First-principles data

The etch step (*N)3Si(NH2) + HF(g) → (*N)3SiF + NH3(g) (HF replacing NH2) on Si3N4 (amorphous, surface NH2: 4.3 nm⁻², surface NH: 4.3 nm⁻²) (Si site with initial Si-N bond lengths of 1.72, 1.75, 1.77 and 1.77 Å, cleavage of the 1.72 Å bond, 1.16 nm² surface cell) was studied in r2SCAN+rVV10 (remark: one patch of a glass that a learned potential made; one site of one small amorphous model; the surface is metastable, as it has a lower form), where its zero-point correction to the activation barrier (from the adsorbed state) equals 0.05 eV, its zero-point correction to the transition-state energy (relative to the separated reactants) equals 0.15 eV and its zero-point correction to the adsorption energy before reaction equals 0.09 eV. the gas-phase reaction CH3C(CH3)O → CH3CO + CH3 was studied in ωB97M(2)//PBE0-D3(BJ), where its reaction enthalpy at 298 K equals 355.5 kJ/mol. Within HSE06 on r2SCAN geometries, Al-doped 3C-SiC (F-43m) with 6.25% of the Si sites substituted (3.0×10²¹ cm⁻³) (without spin-orbit coupling, periodic arrangement of neutral dopant atoms, undoped bulk r2SCAN cell dimensions) (remark: not checked against measurements) is found to have a number of free holes per dopant of 1 and a calculated band gap of the undoped host of 2.223 eV. CH2NCH* dissociation to CHNCH* + H* at the (111) surface of iridium was studied in rev-vdW-DF2 (remark: not checked against measurements), where its reaction energy (each species adsorbed separately) equals 0.29 eV. Within LAK on r2SCAN+rVV10 geometries, substitutionally doped 2H-MoTe2 (P63/mmc, P on Te, site fraction 6.25%, N_P = 1.6×10²¹ cm⁻³) (layered bulk crystal, periodic neutral dopants, pristine r2SCAN+rVV10 cell, no SOC) (remark: not checked against measurements; its carriers are neither clearly free nor bound) is found to have a shift of the conduction band edge on doping (aligned at the host's cores) of 0.088 eV, a spectral weight kept by the conduction band edge of 90 % and a share of the conduction band edge on P of 0.9 %. the first transition state in the aqueous cleavage of the Sn-O bond of Sn(OH)3-OSn(OH)3 (a cluster model of SnO2) by HF (4 further explicit waters, etchant at 1 mol/L, a path on which the metal first binds the new group; at this point: Sn-F forms and H transfer) was studied in B3LYP-D4/C-PCM, where its Sn-O distance (bond to the leaving group) equals 2.153 Å, its magnitude of the imaginary frequency equals 48 cm-1, its Sn-F distance (forming bond) equals 3.273 Å and its angle between the forming bond and the bond to the leaving group equals 89 degrees. Within rev-vdW-DF2, atomic S on the Si-terminated tetragonal MoSi2(112) surface (1.2 S atoms/nm², most stable site) is found to have a vibrational frequency of S in the fixed host (lowest of three modes) of 195 cm⁻¹, a vibrational frequency of S in the fixed host (middle of three modes) of 266 cm⁻¹ and a vibrational frequency of S in the fixed host (highest of three modes) of 323 cm⁻¹. Within r2SCAN+rVV10, Re single atom on pristine 1T-phase TiS2 monolayer, free-standing (remark: not checked against measurements) is found to have a barrier to pass through the sheet from its deepest site of 1.83 eV.